First-principles data

BaPb2S3 [Immm] was studied in PBEsol (remark: without LO-TO splitting), where its highest-frequency Γ mode without LO–TO splitting equals 223 cm^-1.
Within SCAN, trigonal tellurium disulfide [P-3m1] (-3% biaxial strain in the (0001) plane) is found to have a calculated band gap of 0.7 eV.